Calculated properties

β-V₂N [P3̄1m] / r²SCAN / net magnetic moment μ: 0.00 μ_B/atom
tetragonal Mg₄In₄SiTe₁₂ [I4̄] / r2SCAN+rVV10 / net magnetic moment μ: 0.00 μ_B/atom
rhombohedral ScAl₇O₁₂ [R3̄] / r²SCAN / net magnetic moment μ: 0.00 μ_B/atom
trigonal Ga₂SbAsSe₂ [P3m1] / r²SCAN / net magnetic moment μ: 0.00 μ_B/atom
CdGa32Al3N36 [P3] / r²SCAN (remark: the magnetic order is undecided) / net magnetic moment μ: 0.01 μ_B/atom
Ni4Cu2Be3Si3 [I4/mmm] / r²SCAN / net magnetic moment μ: 0.00 μ_B/atom
La3GaTe2 [Fddd] / r2SCAN+rVV10 / net magnetic moment μ: 0.00 μ_B/atom
ZnInS2 [P-3m1] / r2SCAN+rVV10 / net magnetic moment μ: 0.00 μ_B/atom
monoclinic CaMnB₂O₆ [C2/c] / r²SCAN / net magnetic moment μ: 0.00 μ_B/atom
monoclinic Bi₂MgTe₄ [C2/m] / r2SCAN+rVV10 / net magnetic moment μ: 0.00 μ_B/atom
monoclinic LiGdAg₈Cd₂Ge₄Te₈Se₈ [C2] / r2SCAN+rVV10 (remark: the magnetic order is undecided) / net magnetic moment μ: 0.22 μ_B/atom
cubic Lu₂Ni₂O₇ [Fd3̄m] / r2SCANh / net magnetic moment μ: 0.00 μ_B/atom
monoclinic Rb₂HfO₂(O₂) [C2/c] / PBE0 / net magnetic moment μ: 0.00 μ_B/atom
tetragonal KGa₂AsS₂ [P4̄m2] / r2SCAN+rVV10 / net magnetic moment μ: 0.00 μ_B/atom
tetragonal RhNbO₄ [P4̄2₁m] / r²SCAN / net magnetic moment μ: 0.00 μ_B/atom
triclinic Zn₇Be₁₅Ga₂Te₂₄ [P1] / r2SCANh / net magnetic moment μ: 0.00 μ_B/atom
monoclinic Cs₂In₂Sb₂As [P2₁/c] / PBEsol / net magnetic moment μ: 0.00 μ_B/atom
trigonal Y₇Sc₄AsN₁₂ [P3m1] / r2SCANh / net magnetic moment μ: 0.00 μ_B/atom
monoclinic Ba₁₀La₂Cu₃O₆N₆ [C2/m] / r²SCAN (remark: the magnetic order is undecided) / net magnetic moment μ: 0.04 μ_B/atom
trigonal Au₁₃Ga₂ [P31m] / r²SCAN / net magnetic moment μ: 0.00 μ_B/atom
orthorhombic Hf₃ZrSi₂ [Fmm2] / r²SCAN / net magnetic moment μ: 0.00 μ_B/atom
trigonal Al₂OTe₂ [P3̄m1] / r2SCAN+rVV10 / net magnetic moment μ: 0.00 μ_B/atom
NiTe2O5 [C2/c] / r2SCAN+U / net magnetic moment μ: 0.00 μ_B/atom
Zr8V7Ge8 [P-4m2] / r²SCAN (remark: the magnetic order is undecided) / net magnetic moment μ: 0.00 μ_B/atom